DFT results

According to DFT (r2SCAN), the (100) facet of barium strontium copper oxide BaSrCu2O4 (#38) (terminated by SrCuO2 over BaCuO2, from the bulk band edges) has an electron affinity of 3.11 eV.

According to hybrid DFT (HSE06), the 2H delafossite CuInO2 (10-12) surface (terminated by O over CuO, from the bulk band edges) has an electron affinity of 3.97 eV.